First-principles data

CoCl2(10-14), reaction Co* + Cl* + Hacac(g) → Co(acac)* + HCl(g) at a top Co atom (originally bonded to 5 Cl), 1.49 nm² cell by r2SCAN+rVV10 (remark: not checked against measurements) => reaction energy for uptake of the ligand 0.20 eV
a-HfO2 surface, F surface density 6.7 nm⁻², reaction Hf(C2H5)2* + F* + Zn(C2H5)2(g) → Hf(C2H5)3* + ZnF(C2H5)(g) at a top Hf atom (originally bonded to 5 F and 1 O), 1.19 nm² slab cell by HSE06-D3(BJ)//r2SCAN+rVV10 (remark: not checked against measurements; a state may be metastable; one patch of a glass that a learned potential made; the surface is metastable, as it has a lower form) => reaction energy for uptake of the ligand 1.46 eV
amorphous HfF4, reaction Hf* + F* + SiI4(g) → HfI* + SiFI3(g) at a top Hf atom (originally bonded to 6 F), 1.39 nm² cell by ωB97M-V//r2SCAN+rVV10 (remark: not checked against measurements; one site of one small amorphous model) => reaction energy for uptake of the ligand -0.27 eV
bare beta-Ga2O3(010), reaction Ga(tfac)* + Htfac(g) → Ga(tfac)2* + H* (on O) (tfac = trifluoroacetylacetonate) at a top Ga atom (originally bonded to 3 O), 1.37 nm² slab cell by HSE06-D3(BJ)//r2SCAN+rVV10 (remark: not checked against measurements; crowded by its periodic images; the surface is metastable, as it has a lower form) => reaction energy for uptake of the ligand -2.70 eV
(0001) facet of LaF3, reaction La* + F* + H2(g) → LaH* + HF(g) at a top La atom (originally bonded to 9 F), 1.33 nm² slab cell by RPBE//r2SCAN+rVV10 (remark: not checked against measurements) => reaction energy for uptake of the ligand 1.81 eV
(100) facet of HfF4, reaction HfBr3* + F* + HBr(g) → HfBr4* + HF(g) at a top Hf atom (originally bonded to 6 F), 1.52 nm² slab cell by HSE06-D3(BJ)//r2SCAN+rVV10 (remark: not checked against measurements; a state may be metastable) => reaction energy for uptake of the ligand 0.82 eV
(111) facet of BaF2, reaction Ba(acac)* + F* + Sn(acac)2(g) → Ba(acac)2* + SnF(acac)(g) at a top Ba atom (originally bonded to 7 F), 1.48 nm² slab cell by RPBE//r2SCAN+rVV10 (remark: not checked against measurements) => reaction energy for uptake of the ligand 0.56 eV
a-Al2O3 surface, F surface density 7.2 nm⁻², reaction AlI2* + F* + SiI4(g) → AlI3* + SiFI3(g) at a top Al atom (originally bonded to 2 O and 2 F), 1.11 nm² slab cell by ωB97M-V//r2SCAN+rVV10 (remark: not checked against measurements; a state may be metastable; one patch of a glass that a learned potential made; the surface is metastable, as it has a lower form) => reaction energy for uptake of the ligand 0.71 eV
CaF2(111), reaction Ca(CH3)* + F* + CH4(g) → Ca(CH3)2* + HF(g) at a top Ca atom (originally bonded to 7 F), 1.52 nm² cell by r2SCAN+rVV10 (remark: not checked against measurements) => reaction energy for uptake of the ligand 3.23 eV
clean hexagonal La2O3(0001) surface, reaction La(hfac)* + Hhfac(g) → La(hfac)2* + H* (on O) at a top La atom (originally bonded to 6 O), 1.20 nm² slab cell by rev-vdW-DF2//r2SCAN+rVV10 (remark: not checked against measurements) => reaction energy for uptake of the ligand -2.48 eV
clean bixbyite Sc2O3(111), reaction Sc(acac)2* + Hacac(g) → Sc(acac)3* + H* (on O) at a top Sc atom (originally bonded to 5 O), 1.67 nm² slab cell by HSE06-D3(BJ)//r2SCAN+rVV10 (remark: not checked against measurements; a state may be metastable; the last uptake includes an O atom's return to its site) => reaction energy for uptake of the ligand -0.85 eV
(10-14) facet of NiCl2, reaction Ni* + TMEDA(g) → Ni(TMEDA)* (TMEDA = tetramethylethylenediamine) at a top Ni atom (originally bonded to 5 Cl), 1.44 nm² slab cell by ωB97M-V//r2SCAN+rVV10 (remark: not checked against measurements) => reaction energy for uptake of the ligand -2.01 eV
amorphous HfOF2, reaction HfBr2* + F* + HBr(g) → HfBr3* + HF(g) at a top Hf atom (originally bonded to 6 F), 1.39 nm² slab cell by RPBE//r2SCAN+rVV10 (remark: not checked against measurements; a state may be metastable; one site of one small amorphous model) => reaction energy for uptake of the ligand 0.79 eV
(10-14) facet of MgCl2, reaction Mg(CO)* + CO(g) → Mg(CO)2* at a top Mg atom (originally bonded to 5 Cl), 1.56 nm² slab cell by ωB97M-V//r2SCAN+rVV10 (remark: not checked against measurements; a state may be metastable) => reaction energy for uptake of the ligand 0.47 eV
fluorinated (-111) surface of monoclinic ZrO2 with 18.0 F atoms per nm², reaction Zr(Me2amd)* + F* + H(Me2amd)(g) → Zr(Me2amd)2* + HF(g) (Me2amd = N,N'-dimethylacetamidinate) at a top Zr atom (originally bonded to already come out onto the surface, 6.4 Å from its site, and has 6 F), on a reconstructed surface, cell area 1.33 nm² by RPBE//r2SCAN+rVV10 (remark: not checked against measurements; includes a rearrangement of the surface; the surface has many rebuilt forms, and lower ones may exist; the surface is metastable, as it has a lower form) => reaction energy for uptake of the ligand 0.69 eV
bare bixbyite Y2O3(111), reaction Y* + Hacnac(g) → Y(acnac)* + H* (on O) (acnac = 4-iminopent-2-en-2-olate) at a top Y atom (originally bonded to 5 O), 1.94 nm² cell by ωB97M-V//r2SCAN+rVV10 (remark: not checked against measurements; a state may be metastable) => reaction energy for uptake of the ligand -2.59 eV
(100) face of β-ZrF4, reaction Zr* + F* + CH3OH(g) → Zr(OCH3)* + HF(g) at a top Zr atom (originally bonded to 6 F), 1.54 nm² slab cell by ωB97M-V//r2SCAN+rVV10 (remark: not checked against measurements) => reaction energy for uptake of the ligand -0.06 eV
F-covered bixbyite In2O3(111) with 3.4 F atoms per nm², reaction In* + PMe3(g) → In(PMe3)* at a top In atom (originally bonded to 3 O and 3 F), 1.78 nm² slab cell by r2SCAN+rVV10 (remark: not checked against measurements; a state may be metastable) => reaction energy for uptake of the ligand -1.35 eV
a-SiO2 surface, F surface density 4.1 nm⁻², reaction Si* + F* + SiI4(g) → SiI* + SiFI3(g) at a top Si atom (originally bonded to 3 O and 1 F), 1.45 nm² slab cell by rev-vdW-DF2//r2SCAN+rVV10 (remark: not checked against measurements; one patch of a glass that a learned potential made) => reaction energy for uptake of the ligand 0.24 eV
amorphous AlOF, reaction Al* + F* + Sn(acac)2(g) → Al(acac)* + SnF(acac)(g) at a top Al atom (originally bonded to 4 F and 2 O), on a reconstructed surface, cell area 1.39 nm² by HSE06-D3(BJ)//r2SCAN+rVV10 (remark: not checked against measurements; one site of one small amorphous model) => reaction energy for uptake of the ligand -1.33 eV
(110) facet of ZnF2, reaction Zn* + pyridine(g) → Zn(py)* (py = pyridine) at a top Zn atom (originally bonded to 5 F), 1.65 nm² slab cell by ωB97M-V//r2SCAN+rVV10 (remark: not checked against measurements) => reaction energy for uptake of the ligand -1.68 eV
CdF2(111), reaction Cd* + F* + Al(CH3)3(g) → Cd(CH3)* + AlF(CH3)2(g) at a top Cd atom (originally bonded to 7 F), 1.50 nm² cell by r2SCAN+rVV10 (remark: not checked against measurements; a state may be metastable) => reaction energy for uptake of the ligand -0.03 eV
five-coordinate site of α-AlF3(01-12), reaction Al(SCH3)* + F* + CH3SH(g) → Al(SCH3)2* + HF(g) at a top Al atom (originally bonded to 5 F), 1.92 nm² slab cell by ωB97M-V//r2SCAN+rVV10 (remark: not checked against measurements; a state may be metastable) => reaction energy for uptake of the ligand 1.11 eV
GaF3 (01-12) with one GaF3 unit added, reaction Ga(CH3)* + F* + CH4(g) → Ga(CH3)2* + HF(g) at the added Ga atom (originally bonded to 6 F), 2.01 nm² slab cell by HSE06-D3(BJ)//r2SCAN+rVV10 (remark: not checked against measurements; a state may be metastable) => reaction energy for uptake of the ligand 0.99 eV